Simulation summary

We ran ωB97M-V//PBE0-D3(BJ) on the gas-phase reaction Sr(MeCp)2 → Sr(MeCp) + MeCp (remark: not checked against measurements) and found that its ΔH_diss(298 K) of the bond is 367.5 kJ/mol, its ΔG (298 K, 1 bar) is 311 kJ/mol, its ΔG (500 K, 1 bar) is 271 kJ/mol and its ΔG (700 K, 1 bar) is 230 kJ/mol.

When gaseous W(CO)(N2) (name: carbonyl(dinitrogen)tungsten) is calculated with ωB97M-V without VV10//ωB97X-D3(BJ) (remark: not checked against measurements; a ground state's spin is unsure), the mean static electronic polarisability is 16.4 Å^3.